## free pair of neutral yttrium and hafnium atoms, lab energies for Hf on stationary Y, classical scattering off the repulsive wall of the lowest electronic state found
scalar-relativistic r²SCAN results
remark: not checked against measurements
nuclear contribution to the stopping cross section at 301 eV: 664 eV Å²
nuclear contribution to the stopping cross section at 902 eV: 1290 eV Å²
nuclear contribution to the stopping cross section at 3008 eV: 2440 eV Å²
nuclear contribution to the stopping cross section at 9023 eV: 4080 eV Å²

## α-Al2O3 (space group R-3c), N_i, charge +2, spin 1/2, about C1 symmetry, nucleus: O with 4 Al at 1.87 to 1.93 Å, 2.28 Å from the atom with the most spin
HSE06 results
remark: a lower, rearranged state exists; the sign means little, as η is near 1
¹⁷O quadrupole coupling constant: -2.63 MHz
EFG asymmetry parameter η: 0.96

## cubic Nb (space group Im-3m), carbon hopping between interstitial positions, p(CH4) = p(H2) = 1 bar, assuming a dilute solution and no compound formation
PBEsol + harmonic transition-state theory on rescaled r²SCAN geometries and vibrations results
remark: the same calculation in r2SCAN missed its lab check on diffusivities; beyond the dilute limit, so only a formal value
log10 permeability in atoms/(m·s) at 100 °C: 7.5
log10 permeability in atoms/(m·s) at 400 °C: 16.6
log10 permeability in atoms/(m·s) at 800 °C: 21.0

## splitting of adsorbed N2 into 2 adsorbed nitrogen atoms on the molybdenum (110) surface carrying 5.3 CN species per square nanometer, 1.12 nm² of surface per periodic cell
rev-vdW-DF2 results
remark: not checked against measurements; the layer rearranges into a higher form than its reference, and a lower one may exist
reaction energy for separately adsorbed reactants and products: -2.04 eV

## amorphous SiO2 surface bearing 4.1 OH groups per nm², reaction [C2H3O2]* + Ru(PhEt)(Et-chd) → [C2H3O2]Ru(PhEt)* + Et-chd (Ru(PhEt)(Et-chd) = (1-ethyl-1,4-cyclohexadiene)(ethylbenzene)ruthenium) at a full inhibitor layer of acetic acid (bound by AcOH + OH* → C2H3O2* + H2O; 3.4 per nm²), cell footprint 1.45 nm²
rev-vdW-DF2//r²SCAN+rVV10 results
remark: not checked against measurements; from a constrained structure, not a true saddle; one patch of a glass that a learned potential made; the products lie above the transition state; the slab has a lower form
apparent barrier (transition state vs. separated reactants): 1.56 eV

## gaseous ZrCl2(NH2)2⁻, doublet, anion of: diamidodichlorozirconium
ωB97X-D3(BJ) results
Zr partial atomic charge (Hirshfeld): 0.38 e
Hirshfeld atomic charge of each Cl: -0.39 e
net charge of each amido ligand from Hirshfeld population analysis: -0.30 e
Hirshfeld spin on Zr: 0.82
Hirshfeld atomic spin population of each Cl: 0.04
Hirshfeld spin population per amido ligand: 0.06

## adsorbate-free Ru(0001), Ru atom (in O3Ru; bonded to 3 O, and to 2 Ru of the surface) of the adsorbed product of the step RuO4 → RuO3* + O*, coverage = 0.99/nm2
RPBE ΔSCF on r²SCAN+rVV10 geometries results
remark: not checked against measurements; the product may have lower forms; less sure for a transition metal in a compound
Ru 3d5/2 binding energy shift relative to Ru bonded to 4 O in gas-phase RuO4, with the work function of the adsorbate-free surface added: -8.54 eV

## gaseous BH2(OtBu), name: (tert-butoxy)borane
ωB97M-V//ωB97X-D3(BJ) results
remark: not checked against measurements
vertical ionization potential: 10.48 eV
adiabatic ionization potential: 9.73 eV

## tetragonal intermetallic Ru2Al3 (space group I4/mmm), vacancies created by randomly removing Al atoms, 12.0 defects per 100 lattice sites, i.e. 20% of the Al sublattice, static lattice, directionally averaged
r²SCAN + Kubo-Greenwood on PBEsol geometries results
remark: not checked against measurements; the lattice partly rebuilt itself on relaxing; a cell changed shape, which a film might not allow; not fully relaxed
residual resistivity ρ_0: 202 micro-ohm cm
concentration-normalised residual resistivity of the defects: 17 μΩ cm per % of sites

## tetragonal (P42/nmc) Hf0.5Zr0.5O2 co-doped with Y on 12.5% and Ti on 6.25% of the cation sites, with compensating vacancies on 3.12% of the O sites, stress-free, Hf13Zr13Y4Ti2O62 SQS supercell, one configuration
HSE06 results
remark: the same calculation in r2SCAN+rVV10 missed its lab check; the tetragonal cell is distorted, and is tetragonal only on average
mean static k value at fixed strain: 30.9
minimum principal static dielectric constant (clamped, constant strain): 21.3
ε_2^S (static, ε_1^S ≤ ε_2^S ≤ ε_3^S, principal values): 33.8
largest principal static ε_r at constant strain: 37.6

## amorphous 1:3:2 indium-gallium-zinc oxide, In atom (bonded to 5 O; 2.92 Å from the defect) at an O vacancy (charge +2; the missing O was bonded to 1 In, 1 Ga and 1 Zn; nearest metals Zn at 2.4 Å, In at 2.9 Å, Ga at 3.2 Å, Ga at 3.3 Å and Ga at 3.4 Å)
r²SCAN results
remark: such values missed their lab check, which had only other elements; a learned potential made the glass
QCC C_Q for In-115: 448 MHz
EFG asymmetry parameter η: 0.32

## polar orthorhombic ZrO2 with Ge substituting for 6.25% of the cations, (111)-oriented film at -2% epitaxial strain, biaxial, one Zr30Ge2O64 special quasirandom structure, uniform switching in which polar layers become spacers and vice versa
r²SCAN results
remark: not checked against measurements
energy of the switched state relative to the initial state, with the dopant sites unchanged: 0.0 meV per formula unit
ferroelectric polarization P_s along c, half of the total reversal 2P_s: 41.8 μC/cm²

## O* on β-Si3N4(0001) covered with 6.0 OH and 6.0 NH per nm², adsorbate loading of 0.67 per nm²
r²SCAN+rVV10 results
remark: the surface is metastable, as it has a lower form; a bond of the surface opens
shortest O-Si bond length between adsorbate and surface: 1.66 Å
shortest O-N bond length between adsorbate and surface: 1.44 Å
d_min(H···O) for O-H···O hydrogen bonds donated by the surface: 1.85 Å

## amorphous InGaZnO4, In atom (bonded to 5 O; 3.05 Å from the defect) at interstitial H (charge -1; as H on metal; nearest metals Zn at 1.7 Å, In at 1.9 Å, Zn at 2.4 Å, In at 3.1 Å and Ga at 3.5 Å)
HSE06 on r²SCAN geometries results
remark: such values missed their lab check, which had only other elements; a learned potential made the glass; usually not the lowest form at this charge
QCC C_Q for In-115: -353 MHz

## unpassivated, adsorbate-free Si(001) surface, 2×1, reaction P(SiH3)3(g) → P(SiH3)2* + SiH3* (dissociative adsorption; the two halves go to the two atoms of one dimer) at whichever two nearby dimer atoms give the lowest path (bare Si and bare Si), cell cross-section 2.36 nm² parallel to the surface
transition-state theory on r²SCAN+rVV10 results
remark: this method missed its lab check on barriers; a lower path may exist
log10 of the rate constant in s⁻¹ from the adsorbed state at 400 °C: 10.1
log10 of the rate constant in s⁻¹ from the adsorbed state at 600 °C: 10.8
log10 of the rate constant in s⁻¹ from the adsorbed state at 800 °C: 11.2
log10 of the rate constant in s⁻¹ from the adsorbed state at 1000 °C: 11.5

## electron-impact cracking of Mo(PF3)2 gas to Mo(PF3)⁺ + PF3 + 2e⁻
B2GP-PLYP-D3(BJ)//ωB97X-D3(BJ) results
remark: not checked against measurements; a ground state's spin is unsure
thermodynamic threshold (T = 0 K): 7.99 eV

## Pca2_1 Hf0.5Zr0.5O2:(La,Y) with 3.12% La and 3.12% Y on the cation sublattice and 1.56% charge-compensating V_O on the O sublattice, stress-free, one Hf15Zr15LaYO63 SQS, monodomain, 1 = long axis, 3 = polarization direction with fluorite as the nonpolar reference
r²SCAN results
remark: not checked against measurements
piezoelectric strain constant d33: -2.0 pm/V
piezoelectric strain constant d31: -3.0 pm/V
piezoelectric strain constant d32: -2.9 pm/V
piezoelectric strain constant d15: -3.4 pm/V
piezoelectric strain constant d24: 7.2 pm/V
film piezoelectric modulus d33,f under substrate clamping, along c: -3.83 pm/V

## gaseous PCl2I
PBE0-D3(BJ) results
R(P-Cl), central atom-ligand: 2.049 Å
R(P-I), central atom-ligand: 2.451 Å
intrinsic atomic orbital charge on the central P: 0.55 e
q(P) of the central atom from Bader analysis: 1.24 e

## polar orthorhombic (Pca21) HfO2 with Si on 6.25% of the cation sites, (111) film at 0% biaxial strain, one quasi-random Hf30Si2O64 cell, single domain, axis 1 the long one and 3 along the polarization as counted from fluorite
r²SCAN+rVV10 results
remark: not checked against measurements
stiffness matrix element C44: 90 GPa
stiffness matrix element C55: 51 GPa
stiffness matrix element C66: 107 GPa

## the aqueous cleavage of the Si-Si bond of SiH2(SiH3)-SiH3 (a cluster model of silicon) by F⁻ with NH4⁺, 3 further explicit waters, etchant at 1 mol/L, its parts already together, associative path
ωB97M-V/SMD//B3LYP-D4 results
remark: this method missed its lab check
Gibbs energy of activation at 25 °C taken as the largest increase from the reactants or any preceding minimum: 108.1 kJ mol⁻¹
decadic logarithm of the Eyring–Polanyi rate per bond in s⁻¹ at 25 °C with the pre-formed etchant complex at 1 mol dm⁻³: -6.1

## the reaction HCO* → CO* + H* on Al/Co-terminated CoAl(110)
harmonic transition-state theory on optB88-vdW//rev-vdW-DF2 results
remark: the same calculation in rev-vdW-DF2 missed its lab check on barriers; the saddle is mainly another motion than the bond's breaking
log10 of the forward rate constant in s⁻¹ at 200 °C: 7.3
log10 of the forward rate constant in s⁻¹ at 300 °C: 8.3
log10 of the forward rate constant in s⁻¹ at 400 °C: 9.1
log10 of the backward rate constant in site⁻¹ s⁻¹ at 300 °C and unit coverages: -3.4

## zinc blende GeSi, O_i
HSE06 results
remark: a further charge may be stable; a lower state may be missing; this method missed its lab check
only thermodynamically stable charge state: 0.00 e

## elementary step Ni(CH2CHCH2)(CH2CHCH)* → Ni(CH2CHCH2)* + CH2CHCH* on NiSi(111) with mixed Ni/Si termination
harmonic transition-state theory on r²SCAN+rVV10//rev-vdW-DF2 results
remark: the same calculation in rev-vdW-DF2 missed its lab check on barriers
log10 of the forward rate constant in s⁻¹ at 200 °C: 12.4
log10 of the forward rate constant in s⁻¹ at 300 °C: 12.4
log10 of the forward rate constant in s⁻¹ at 400 °C: 12.4
log10 of the backward rate constant in site⁻¹ s⁻¹ at 300 °C and unit coverages: 7.2

## gas-phase reaction AlMe2(OiPr) + NH3 → AlMe2(NH2) + iPrOH
ωB97M(2)//PBE0-D3(BJ) results
remark: not checked against measurements
reaction enthalpy ΔH_r at T = 298 K: 43.9 kJ mol⁻¹